First-principles data

Crystal; Method; Magnetization M [Bohr magnetons per atom]
1T-TaSe2; r2SCAN+rVV10; 0.0